Computed values

Task: estimate the r2SCAN result for Gd₆AsO₈ in Cm (close pair) (remark: doubtful: the cells may differ in a second way, such as a distortion that only some of them made, so their differences needn't come from the stated change).
Answer: pair interaction energy (negative = attractive) -7.506 eV

Task: estimate the MS2 result for InB₃P₄ in P4̄m2.
Answer: near-Fermi-level density of states (DOS, window half-width ≈ 0.4 eV) 0.054 states/eV per atom